MgZn2S3 [Cmc21] was studied in DFT (r2SCAN), where its formation energy equals -1.20 eV per atom.
C$_7$H$_6$N$_4$S [P-1, No. 2] was studied in r²SCAN+rVV10, where its highest phonon frequency equals 3137 cm-1, its mean phonon frequency equals 1037 cm-1, its Debye temperature of the mean phonon frequency equals 1990 K, its widest phonon gap equals 751 cm-1, its zero point energy equals 192.9 meV/atom and its isochoric specific heat at 298 K equals 1.05 J/(g K).
Mo$_3$S$_4$ [R-3, No. 148] (at T = 600 K) was studied in DFT (r2SCAN), where its frequency below which heat is carried (50%) equals 48 cm-1 and its frequency below which heat is carried (90%) equals 117 cm-1.
BaFe2(P2O7)2 [C2/c] was studied in r²SCAN+U (remark: without LO-TO splitting), where its highest zone-center phonon equals 1239 cm⁻¹.
Within r²SCAN+U, InCrSbO$_6$ [P4$_2$nm, No. 102] is found to have a nearest neighbours (Cr–O) of 1.91 Å, a nearest neighbours (Sb–O) of 1.97 Å and a nearest neighbours (In–O) of 2.10 Å.
Within HSE06 with spin–orbit coupling, CB electrons in In$_4$S$_3$ [Pnnm, No. 58] is found to have a Seebeck coefficient at 600 K (doping 1e+18 per cm³) of -420 μV/K, a Seebeck coefficient at 600 K (doping 1e+19 per cm³) of -231 μV/K and a Seebeck coefficient at 600 K (doping 1e+20 per cm³) of -115 μV/K.
Within r²SCAN+rVV10, MnP$_2$S$_6$ [C2, No. 5] (at T = 300 K) is found to have a frequency below which heat is carried (50%) of 56 cm-1 and a frequency below which heat is carried (90%) of 121 cm-1.
Within DFT (r2SCAN), CaRu2Ge2 [I4/mmm] is found to have a mean phonon frequency (Ca) of 149 cm-1, a mean phonon frequency (Ru) of 182 cm-1 and a mean phonon frequency (Ge) of 203 cm-1.